crystal, space group, system, method, remark, result
nickel monosilicide (NiSi), Pnma, "MnP-type cell with c > a > b, compressive load parallel to [100], lateral and shear stresses relaxed", r2SCAN, -, effective elastic modulus of the slowest sound wave at a compressive strain of 12% 39.4 GPa
lithium tantalate (LiTaO₃), R3c, "LiNbO₃-type phase, compressed in the [0001] direction under uniaxial stress conditions", r2SCAN, -, effective elastic modulus of the slowest sound wave at a compressive strain of 12% 59.7 GPa
gallium oxide (Ga₂O₃), C2/m, "isostructural with β-Ga2O3, b < c < a setting, β = 104°, uniaxial deformation normal to (100) without Poisson relaxation", r2SCAN, past the first instability in r2SCAN, minimum eigenvalue of the acoustic tensor at 9% tensile strain -17.9 GPa
silicon carbide (SiC), P6₃mc, "4H, uniaxial compressive stress along [0001]", r2SCAN, -, effective elastic modulus of the slowest sound wave at a compressive strain of 18% 48.8 GPa; effective elastic modulus of the slowest sound wave at a compressive strain of 21.5% 26.7 GPa; effective elastic modulus of the slowest sound wave at a compressive strain of 22% 34.4 GPa
InAs, F-43m, "in tension along [100], other stresses relaxed", r2SCAN, -, minimum eigenvalue of the acoustic tensor at 30% tensile strain 1.3 GPa
CaF2, Fm-3m, "fluorite-type structure, in shear on (001) along [110], other stresses relaxed", r2SCAN, past the first instability in r2SCAN, effective elastic constant of the slowest sound wave at shear strain γ = 21% 12.0 GPa; effective elastic constant of the slowest sound wave at shear strain γ = 24.5% 4.2 GPa
indium phosphide (InP), F-43m, "stretched along [111] with all other stress components relaxed to a constant 2 GPa hydrostatic tension, stress and strain in excess of their hydrostatic values", r2SCAN, -, minimum eigenvalue of the acoustic tensor at 12.5% tensile strain 16.0 GPa
RuSi, Pm-3m, "in tension along [110], other stresses relaxed", r2SCAN, past the first instability in r2SCAN, minimum eigenvalue of the acoustic tensor at 7.5% tensile strain 53.9 GPa; minimum eigenvalue of the acoustic tensor at 12.5% tensile strain 30.6 GPa; minimum eigenvalue of the acoustic tensor at 20% tensile strain 6.6 GPa
Mo, Im-3m, "in uniaxial strain normal to (100), lateral lattice held", r2SCAN, past the first instability in r2SCAN, minimum eigenvalue of the acoustic tensor at 12% tensile strain 38.8 GPa; minimum eigenvalue of the acoustic tensor at 21% tensile strain -31.6 GPa
Ir, Fm-3m, "in uniaxial strain normal to (110), lateral lattice held", r2SCAN, -, minimum eigenvalue of the acoustic tensor at 6% tensile strain 119.6 GPa; minimum eigenvalue of the acoustic tensor at 9% tensile strain 62.7 GPa
C, Fd-3m, "in shear on (001) along [100], other stresses relaxed", r2SCAN, past the first instability in r2SCAN, effective elastic constant of the slowest sound wave at shear strain γ = 31.5% -288.6 GPa
ruthenium aluminide (RuAl), Pm-3m, fully relaxed (112)[11-1] shear deformation, r2SCAN, "run without spin, though a magnetic state lies lower at the highest stress; past the first instability in r2SCAN", effective elastic constant of the slowest sound wave at shear strain γ = 21% 34.2 GPa; effective elastic constant of the slowest sound wave at shear strain γ = 24.5% 10.8 GPa